Computed values

NiAs-type aluminum monophosphide (P63/mmc)
functional: MS-PBEl
remark: doubtful
density of states N(E) averaged over approximately EF ± 0.4 eV: 0.178 states/eV per atom

B2 CaPd, neutral B_i defect, 32-atom simulation cell
functional: vdW-DF-cx
density of states N(E) averaged over approximately EF ± 0.4 eV: 0.411 states/eV per atom

Lu4Se3S (Pm-3m)
functional: hybrid DFT (HSE06)
density of states N(E) averaged over approximately EF ± 0.4 eV: 0.421 states/eV per atom

L12 VIr3, Ti_V defect, substitution level 1/8
functional: DFT-LDA
density of states N(E) averaged over approximately EF ± 0.4 eV: 0.628 states/eV per atom

L1₁-ordered PtCu
functional: MGGAC
density of states N(E) averaged over approximately EF ± 0.4 eV: 0.472 states/eV per atom

Ti3Mo5 (Im-3m)
functional: DFT-LDA
density of states N(E) averaged over approximately EF ± 0.4 eV: 1.208 states/eV per atom

ScCuZnAl (F-43m)
functional: SOGGA
density of states N(E) averaged over approximately EF ± 0.4 eV: 0.295 states/eV per atom

CrFe2Ni9 (P4/mmm), Mn_Fe defect, substitution level 1/8
functional: DFT (r2SCAN)
density of states N(E) averaged over approximately EF ± 0.4 eV: 0.719 states/eV per atom
spin polarisation near the Fermi level: -5.00 %
total spin moment per cell: 59.52 μ_B
maximum atom-resolved spin moment: 3.665 μ_B